- Hf2IrAl3 (P6_3/mmc, hexagonal), neutral antisite Al on the Ir sublattice, 36-atom supercell, elemental reference states: r²SCAN-L (remark: doubtful: it includes the strain energy of another functional's geometry) formation energy 1.47 eV
- Co2PtNi2 (I4/mmm, tetragonal): HSE03 theoretical energy gap 0.00 eV
- CaRuCoSi2 (I-4m2, tetragonal), (100) face, 10.0 Å thick film: MS-B86bl D(E) averaged from about 0.2 eV below to about 0.2 eV above EF 0.587 states/eV per atom
- Sr3Pt8Zn (Cm, monoclinic): r²SCAN+SOC D(E) averaged from about 0.4 eV below to about 0.4 eV above EF 0.476 states/eV per atom
- MgGa2 (I4/mmm, tetragonal), (110) face, 8.6 Å thick film: hybrid DFT (HSE06) (remark: doubtful: it includes the strain energy of another functional's geometry) surface energy γ 0.57 J/m^2
- BaRuO4 (I4_1/a, tetragonal): TASK (remark: not the ground state) largest atomic spin magnetic moment 1.148 μ_B
- PtCu2Ni4 (P-1, triclinic): hybrid DFT (HSE06) magnetic moment per atom 0.51 μB per atom
- Nb8Au (I4/mmm, tetragonal), (101) face, 9.5 Å thick film: DFT (r2SCAN) work function φ 3.61 eV